DFT results

With r2SCAN shifted to the HSE06 gap, we obtain for Cs4CaPu3O12 (Im-3m) a direct-transition absorption coefficient α(589 nm) of 7.8 per μm and an ideal solar conversion efficiency of a 0.5 micron thick PV cell without phonon-assisted absorption of 18.2 %.